DFT results

| Compound | Space group | Case | Functional | Remark | Result |
|---|---|---|---|---|---|
| Mo9B5P | Cmmm | close pair | DFT-LDA | doubtful: it includes the strain energy of another functional's geometry | interaction energy of the pair (negative for attraction) 0.019 eV |
| TiHfSi | Cmcm, no. 63 | (001) facet, film 10.7 angstroms in thickness | DFT (PBE) | doubtful: it includes the strain energy of another functional's geometry | surface energy 1.50 J/m² |